{"formula": "F-43m ZnTe(111)B on P-3m1 CaCd2As2(0001)", "xc": "r2SCAN+rVV10", "ideal work of separation [J m-2]": 0.89, "closest atomic contact across the interface [angstrom]": 2.35, "interface dipole [eV]": 0.49}
{"formula": "Cmcm NaAlF4(010) on P-31m CaSb2O6(10-12)", "xc": "r2SCAN+rVV10", "ideal work of separation [J m-2]": 0.78, "closest atomic contact across the interface [angstrom]": 2.24, "interface dipole [eV]": -0.76}